[r²SCAN] orthorhombic Mg6Ga5Al in Immm: Re(ε) at 633 nm = -14, optical dielectric constant (imaginary part, 633 nm) = 21
[r²SCAN] orthorhombic ScAu2Sn in Cmcm: Re(ε) at 633 nm = -5.5, optical dielectric constant (imaginary part, 633 nm) = 28